Computed values

PBE0-D3(BJ)//ωB97X-D3(BJ) predicts that gaseous NiH(iPr-amd)⁺ (quartet, cation of: (N,N'-diisopropylacetamidinato)hydridonickel) (remark: the doublet is spin-contaminated, so the true gap may differ much; a ground state's spin is unsure) has an electronic energy of the doublet relative to the quartet of 0.17 eV.